First-principles data

With r2SCAN+rVV10, we obtain for ReCoP (space group Pnma) a net spin moment of 0.32 μB per atom.
Calculations on Ti₂Ni₅Pt (space group Cmcm) with PBEsol yield a calculated density of 10.16 g/cc and a DOS(E_F) of 0.16 per eV per atom.
With r2SCAN, we obtain for rhombohedral lanthanum tungsten nitride a formation energy from the elements of -1.22 eV/atom.
Calculations on CaBe(CO₃)₂ (space group C2) with r2SCAN yield a net spin moment of 0.00 μB per atom.
Calculations on double perovskite Cs₂KBiF₆ with HSE06 yield a calculated smallest direct band-gap energy E_g,dir of 6.44 eV, a calculated density of 4.59 g/cc and a decomposition energy (negative if stable) of 6 meV atom⁻¹.
Calculations on Y₃Cu₃Sb₄ (space group I4̄3d) with r2SCAN+rVV10 yield a calculated density of 7.26 g/cc, a decomposition energy (negative if stable) of 1 meV atom⁻¹ and a cohesive energy of 4.51 eV/atom.
Calculations on Sr₂RhH₅ (space group I4mm) with QSGW yield a QSGW direct band gap of 2.15 eV.
With r2SCAN+U+rVV10, we obtain for MgV2O5 (space group Cmcm) a largest atomic magnetic moment of 0.70 μB, a saturation magnetization of 0.00 T and a magnetic energy difference ΔE = E_other − E_FM (lowest-energy other order) of -3 meV per magnetic atom.
With r2SCAN+U, we obtain for lithium cobalt oxide (space group I4̄2d) a largest atomic magnetic moment of 2.76 μB, a saturation magnetization of 0.00 T and a magnetic energy difference ΔE = E_other − E_FM (lowest-energy other order) of -152 meV per magnetic atom.
Calculations on ThRhIn (space group Pnma) with r2SCAN yield a formation energy from the elements of -0.84 eV/atom.
With r2SCAN, we obtain for YPt₂In (space group R3̄m) (no spin) a modulus of elasticity in shear of 37 GPa and a Young's modulus E of 98 GPa.
Calculations on PbLuO₂Br (space group Cmcm) with r2SCAN+rVV10 yield a formation energy from the elements of -2.38 eV/atom.
Calculations on NaAsF₄ (space group P2₁2₁2) with HSE06 yield a calculated smallest direct band-gap energy E_g,dir of 6.56 eV.
With PBE, we obtain for Ti₃Zn₂ (space group I4/mmm) a formation energy from the elements of -0.18 eV/atom.
With HSE06, we obtain for YWO₄Br (space group C2/m) a calculated smallest direct band-gap energy E_g,dir of 3.72 eV.
With DD-r2SCANH with spin-orbit coupling, we obtain for BiAl(BO3)2 (space group R-3) a difference between the lowest direct and fundamental band gaps (E_dir − E_g) in DD-r2SCANH of 0.15 eV.
Calculations on BaCu2Si2 (space group P4/nmm) with r2SCAN yield a formation energy from the elements of -0.23 eV/atom.
Calculations on Sb₃S₂Cl₅ (space group I4̄3m) with r2SCAN yield a net spin moment of 0.00 μB per atom.
With r2SCAN+U, we obtain for thortveitite-type chromium(II) diphosphate a calculated density of 3.57 g/cc and a decomposition energy (negative if stable) of 42 meV atom⁻¹.
With r2SCAN, we obtain for strontium hafnate (space group R3̄) a calculated density of 7.05 g/cc, a decomposition energy (negative if stable) of 86 meV atom⁻¹ and a cohesive energy of 6.90 eV/atom. In the lab, SrHfO3 (orthorhombic perovskite, Pnma) shows a density of 7.6 g/cm³.
With r2SCAN+U, we obtain for Cu₃FeF₆ (space group R3̄) a calculated density of 4.18 g/cc and a decomposition energy (negative if stable) of 176 meV atom⁻¹.
Calculations on CaAl₂P₂ (space group P6₃/mmc) with HSE06 yield a calculated bandgap energy of 0.85 eV.
With PBE, we obtain for Mn₃Sb (space group I4/mmm) a volume per atom of 14.2 A^3/atom.
Calculations on SrZnO2 (space group I-42d) with r2SCAN yield a net spin moment of 0.00 μB per atom.